Q: What does r2SCAN+rVV10 on rescaled r2SCAN geometries give for an O interstitial in cubic CoSi (P213) (most stable site, O next to 2 Si and 2 Co, O taken from H2O with release of H2) (remark: not checked against measurements)?
A: The solution energy without ZPE correction is 3.64 eV and the energy of solution corrected for zero-point vibrations using r2SCAN frequencies is 3.46 eV.

Task: estimate the r2SCAN+rVV10//rev-vdW-DF2 result for the reaction Ru(Me-amd)(CO)* → Ru(CO)* + Me-amd* on Al-terminated RuAl(100) (Me-amd: N,N'-dimethylacetamidinate) (remark: the same calculation in rev-vdW-DF2 missed its lab check).
Answer: forward barrier Ea,fwd, referenced to the adsorbed reactant 0.83 eV

Task: estimate the r2SCAN+rVV10 result for the etch step (*Ge)(*GeH)(*Si)Si(OH) + HF(g) + HF(g) → (*Ge)(*Si)SiF(OH) + *GeH2 + HF(g) (HF breaking the Si-Ge dimer bond, with a second HF as the proton's relay) on Si0.5Ge0.5(100), with OH on each dimer's Si and H on its Ge, on alternate sides of the row (at the Si that starts bonded to O at 1.66, Si at 2.36, Ge at 2.40 and Ge at 2.46 Å, whose 2.46 Å bond breaks, 1.22 nm² cell) (remark: its k-points omit Γ, so the gap may be too wide; one random arrangement of the alloy).
Answer: slab valence band maximum (VBM) including surface states, relative to vacuum, before reaction -4.73 eV, slab LUMO energy vs. vacuum before the reaction step -3.24 eV, E_HOMO of the reacted slab (E_vac = 0, any gas product removed) -4.70 eV and slab LUMO energy vs. vacuum after reaction, with any gas-phase product removed -3.16 eV

Task: estimate the r2SCAN+rVV10 result for one Cu atom adsorbed on 2% biaxially tensile-strained free-standing pristine monolayer 1H-WSe2 (where it lands).
Answer: Bader charge of Cu 0.34 e, Hirshfeld magnetic moment of Cu 0.22 μB, total spin moment M_tot 1 μB, distance of closest approach between Cu and Se atoms 2.33 angstrom and distance of closest approach between Cu and W atoms 2.78 angstrom

Q: What does HSE06 on r2SCAN+rVV10 geometries give for rs-MgO (16-f.u. supercell, 4 Mg replaced with Sr) (one quasi-random cell, stress-free) (remark: not checked against measurements)?
A: The energy relative to 0.75 rock-salt MgO + 0.25 rock-salt SrO is 417.4 meV per formula unit.

Q: What does r2SCAN+rVV10 give for the reaction AsH3(g) → AsH2* + H* (dissociative adsorption) at the two atoms of one dimer (bare Si and bare Si) on clean Si(001)-2×1 with a single P atom at the nearest non-bonded equivalent surface site (2.36 nm² cell)?
A: The zero-point energy correction to the transition-state energy relative to the separated reactants is -0.01 eV and the zero-point vibrational energy (ZPVE) correction to the reaction energy of the product relative to the separated reactants is 0.07 eV.

Task: estimate the r2SCAN+SOC + Boltzmann transport with a constant mean free path result for monoclinic CaSb2 (P21/m) (r2SCAN structure, axes b < a < c) (remark: the same calculation in r2SCAN missed its lab check; without dispersion, so weakly bound layers or chains may lie too far apart; a component's sign depends on the scattering that is assumed; so anisotropic that a polycrystal's value can lie far from the mean).
Answer: orientationally averaged weak-field ordinary Hall coefficient at 295 K 10.2 ×10⁻¹⁰ m³/C

Q: What does DFT-HSE06 give for wurtzite AlN with Zn on 16.7% of the cation sites and Ti on 16.7% of the cation sites (stress-free, one quasi-random Al32Zn8Ti8N48 cell, single domain) (remark: the same calculation in r2SCAN+rVV10 missed its lab check)?
A: The d33 piezoelectric coefficient is 7.8 pm/V, the d31 piezoelectric coefficient is -3.0 pm/V, the d15 piezoelectric coefficient is -2.2 pm/V and the effective d33,f of a film clamped by its substrate, along c is 5.30 pm/V.

Q: What does DFT (LDA) give for polar orthorhombic (Pca21) ZrO2 with Ti on 6.25% of the cation sites ((001) film at -3% biaxial strain, one quasi-random Zr30Ti2O64 cell, uniform polarization reversal with the polar and spacer layers swapping roles) (remark: not checked against measurements)?
A: The polarization switching barrier is 40.9 meV per formula unit, the ΔE(reversed − initial), same dopant site occupancy is 0.0 meV per formula unit and the switched charge density along c divided by two (Ps) is 66.3 μC/cm2.

Q: What does r2SCAN+rVV10 give for Al-for-Se substitution in a freestanding 2H-phase WSe2 monolayer (remark: such values missed their lab check)?
A: The (0/+1) donor level above the valence band is -0.20 eV, the (0/+1) donor level below the conduction band is 1.90 eV, the ε(+1/0) − E_vac is -5.54 eV, the (−1/0) acceptor level above the valence band is 0.95 eV, the (−1/0) acceptor level below the conduction band is 0.75 eV and the ε(0/-1) − E_vac is -4.39 eV.

Task: estimate the PBEsol (partly with r2SCAN force constants) + T-matrix and Boltzmann transport result for a Si-on-As substitution in zinc-blende GaAs (charge -1, no free-carrier scattering, 1e20 defects/cm³) (remark: the same calculation in r2SCAN missed its lab check on dopants that give free carriers; the defect's scattering is probably a little low).
Answer: 200 K lattice thermal conductivity 48.1 W/(m·K), 400 K lattice thermal conductivity 23.0 W/(m·K) and 600 K lattice thermal conductivity 14.7 W/(m·K)

Task: estimate the ωB97M-V//r2SCAN+rVV10 result for (benzene)(1,3-cyclohexadiene)ruthenium adsorbed on a-Ta2O5 with a surface OH coverage of 4.7 per nm² (1.27 nm² cell) (remark: not checked against measurements; one patch of a glass that a learned potential made; the slab has a lower form).
Answer: E_ads of the molecule (negative = bound) -1.37 eV

Q: What does DFT-r2SCAN give for a F interstitial in orthorhombic TiSi2 (Cmcm) (most stable site, F next to 1 Si and 2 Ti, F taken from HF with release of H2) (remark: not checked against measurements)?
A: The solution energy without ZPE correction is 3.18 eV and the ZPE-corrected solution energy is 3.13 eV.

Q: What does B2GP-PLYP-D3(BJ)//ωB97X-D3(BJ) give for the gas-phase dissociative electron attachment e⁻ + GeH2Ph → GeH2 + Ph⁻ (remark: not checked against measurements)?
A: The Eth (thermochemical, 0 K) is 1.69 eV.

Q: What does PBEsol on r2SCAN+rVV10 geometries give for (Nb, N) co-substituted perovskite SrTiO3 (1 Nb on Ti sites and 1 N on O sites per 4 formula units) (lowest arrangement found, stress-free, space group P4, pseudocubic axes a ≤ b ≤ c) (remark: not checked against measurements)?
A: The average Born effective charge of Sr along the a axis is 2.52 e, the mean Born charge of strontium in the b direction is 2.52 e, the mean Sr Born charge Z* parallel to the c axis is 2.59 e, the average Born effective charge of Ti along the a axis is 7.08 e, the mean Born charge of titanium in the b direction is 7.08 e and the mean Ti Born charge Z* parallel to the c axis is 6.42 e.

Q: What does RPBE give for a lone Cl ad-atom on Ru(0001) (remark: the same calculation in r2SCAN+rVV10 missed its lab check on barriers)?
A: The hopping barrier along the easiest diffusion direction is 0.167 eV.

Q: What does DFT-r2SCAN give for C hopping along the Rh/TiN coincidence interface (Rh(111) ∥ TiN(111), N-terminated) (matched at 16:13 surface cells, rotated by 13.9°, TiN strained by -0.4% and -0.4%) (remark: this method missed its lab check; an idealized interface)?
A: The activation energy for diffusion along [-101] (including any defect formation energy) is 1.18 eV, the activation energy for diffusion along [1-21] (including any defect formation energy) is 1.18 eV, the activation energy in the easiest direction minus the bulk value is -0.43 eV and the ΔQ + E_seg for the direction of lowest activation energy, with ΔQ = Qgb − Q_bulk is -0.57 eV.

Q: What does ωB97M-V without VV10//ωB97X-D3(BJ) give for gaseous Sc(SH)3 (name: tris(sulfanyl)scandium)?
A: The total dipole moment is 0.01 D.

Q: What does r2SCAN + T-matrix and Boltzmann transport give for a Sc-on-C substitution in zinc-blende SiC (charge +3, Sc relaxed off the site, like an interstitial beside a vacancy, no free-carrier scattering, 1e20 defects/cm³) (remark: this method missed its lab check on dopants that give free carriers; the defect's scattering is probably a little low; rough, as an atom is too loosely held to be harmonic)?
A: The mean phonon-defect scattering rate at 2 THz (force-constant perturbation only) is 190 ns⁻¹, the mean phonon-defect scattering rate at 3 THz (force-constant perturbation only) is 3.9 ns⁻¹, the mean phonon-defect scattering rate at 4 THz (force-constant perturbation only) is 9.2 ns⁻¹, the mean phonon-defect scattering rate at 6 THz (force-constant perturbation only) is 100 ns⁻¹, the mean phonon-defect scattering rate at 8 THz (force-constant perturbation only) is 230 ns⁻¹ and the mean phonon-defect scattering rate at 12 THz (force-constant perturbation only) is 160 ns⁻¹.

Q: What does LAK on r2SCAN geometries give for an O atom (bonded to 1 In, 1 Ga and 2 Zn; 2.46 Å from the defect) at an O vacancy holding one H (charge +1; as H on metal; the missing O was bonded to 3 Ga and 1 Zn; nearest metals Ga at 1.8 Å, Ga at 2.2 Å, Ga at 2.3 Å, Zn at 2.3 Å and Ga at 2.9 Å) in amorphous In-Ga-Zn oxide (In:Ga:Zn = 1:3:2) (remark: such values missed their lab check; a learned potential made the glass; the sign means little, as η is near 1)?
A: The NQCC C_Q for ¹⁷O is 1.87 MHz.

Q: What does RPBE on rescaled r2SCAN geometries give for Ar bound to the Ti vacancy in cubic TiN (Fm-3m) (Ar next to 6 N and 12 Ti, including the vacancy's formation, Ar taken from Ar gas, removed Ti referred to the pure element) (remark: not checked against measurements)?
A: The solution energy without ZPE correction is 11.19 eV and the energy of solution corrected for zero-point vibrations using r2SCAN frequencies is 11.25 eV.

Task: estimate the optB88-vdW//rev-vdW-DF2 result for the loss of one H atom from adsorbed CH2CHCH(CH2)O to the Mo(110) surface, leaving CH2CH(O)CHCH* and H* (remark: not checked against measurements).
Answer: energy of reaction with all species adsorbed separately -0.57 eV

Q: What does DFT-r2SCAN give for an O atom (bonded to 1 In, 1 Ga and 2 Zn; 3.04 Å from the defect) at an O vacancy (charge 0; the missing O was bonded to 1 In and 3 Zn; nearest metals Zn at 1.7 Å, Zn at 1.9 Å, In at 2.0 Å, Zn at 2.5 Å and Ga at 3.5 Å) in InGaZnO4 in the amorphous phase (remark: such values missed their lab check; a learned potential made the glass; it may ionize in a larger cell)?
A: The NQCC C_Q for ¹⁷O is -2.62 MHz and the η (EFG) is 0.67.

Task: estimate the a collision-limit estimate on ωB97M(2)//PBE0-D3(BJ) result for the gas-phase reaction YCp2(iPr) → YCp2 + iPr (remark: not checked against measurements).
Answer: log10(k∞,max/s⁻¹) at 200 °C -8.0, log10(k∞,max/s⁻¹) at 300 °C -3.2 and log10(k∞,max/s⁻¹) at 400 °C 0.3